First-principles data

## cesium silver iodide (CsAg2I3) [Immm]
DFT (r2SCAN) results
hole mass (harmonic mean over directions): 0.640 m_e

## Cs2Ga2SeTe3 [C2]
r2SCAN+D3(BJ)+SOC results
hole mass (harmonic mean over directions): 0.678 m_e

## mercury indium selenide (HgIn2Se2) [R-3m]
DFT (PBEsol) results
remark: doubtful: it relaxed to a cell whose proportions differ from the given one's by over 8%
hole mass (harmonic mean over directions): 0.094 m_e
shear modulus (Hill average): 9.25 GPa
Young's modulus (Hill average): 23.73 GPa
elastic constant C11: 50.19 GPa
elastic constant C12: 15.39 GPa

## Ba2SnTe3 [P-3m1]
DFT (LDA) results
hole mass (harmonic mean over directions): 0.651 m_e

## cesium niobium sulfide (CsNbS3) [Amm2]
DFT (r2SCAN) results
remark: doubtful: it relaxed to a cell whose proportions differ from the given one's by over 8%
hole mass (harmonic mean over directions): 1.086 m_e
shear modulus (Hill average): 8.65 GPa
Young's modulus (Hill average): 22.64 GPa
Poisson's ratio (Hill average): 0.309
longitudinal speed of sound in a polycrystal: 2.977 km/s

## Cs2KAt3 [P-3m1]
DFT (r2SCAN) results
hole mass (harmonic mean over directions): 1.325 m_e

## francium potassium iodide (FrKI2) [R-3m]
DFT (LDA) results
hole mass (harmonic mean over directions): 1.125 m_e

## In2Ga3N5 [I-4m2]
hybrid DFT (HSE06) results
remark: doubtful
hole mass (harmonic mean over directions): 0.346 m_e

## barium lutetium copper selenide (BaLuCuSe3) [Cmcm]
r2SCAN+D3(BJ) results
hole mass (harmonic mean over directions): 0.492 m_e

## Ga4S4TeSe [Imm2]
DFT (PBEsol) results
remark: doubtful
hole mass (harmonic mean over directions): 1.897 m_e

## Sr4As2ClBr [P2/m]
DFT (PBEsol) results
hole mass (harmonic mean over directions): 0.564 m_e
shear modulus (Hill average): 18.67 GPa
Young's modulus (Hill average): 46.55 GPa
Poisson's ratio (Hill average): 0.247
longitudinal speed of sound in a polycrystal: 3.675 km/s

## calcium hexafluoroplumbate(IV) [R-3]
DFT (r2SCAN) results
remark: doubtful
hole mass (harmonic mean over directions): 8.634 m_e

## BaPb3S4 [Cmmm]
EV93 results
remark: doubtful
hole mass (harmonic mean over directions): 0.209 m_e

## Cu2MgSiTe4 [I-42m]
DFT (r2SCAN) results
hole mass (harmonic mean over directions): 0.297 m_e

## BaSrAl4O8 [P-31m]
DFT (r2SCAN) results
hole mass (harmonic mean over directions): 2.357 m_e

## scandium orthoaluminate [R3c]
vdW-DF3-opt2 results
hole mass (harmonic mean over directions): 1.117 m_e
shear modulus (Hill average): 101.8 GPa
Young's modulus (Hill average): 258.4 GPa
elastic constant C11: 377.2 GPa
elastic constant C12: 173.5 GPa
elastic constant C13: 97.40 GPa
experiment: ScAlO3 (perovskite, Pnma): shear modulus 140 GPa (isotropic aggregate value)